DFT results

At the r²SCAN level, a Sb dopant on a Ge site in orthorhombic BaGeNi (space group Pnma) (1 of 8 replaced) shows an a-axis lattice constant of 6.036 Å, a lattice parameter b of 4.197 Å, a lattice constant c of 12.13 Å, a ⟨d⟩ from the doped site to its 3 NNs of 2.496 Å and a relative variation of the volume per atom of 1.483 %.